First-principles data

Crystal  Case  Theory  Remark  O K-edge onset energy (σ = 0.25 Mb) [eV]  Centre of gravity of the oxygen K-edge X-ray absorption spectrum over 528–548 eV [eV]  Photon energy hν of the single maximum in the O K-edge photoabsorption cross-section [eV]
amorphous InGaZnO4 (a-InGaZnO4)  mean spectrum of 8 random O atoms, undefected host, quenched structure no. 7, broadening width 1 eV, energies corrected to reproduce the experimental peak in ZnO  r2SCAN with a full core hole  such values missed their lab check; a learned potential made the glass  532.13  538.67  535.5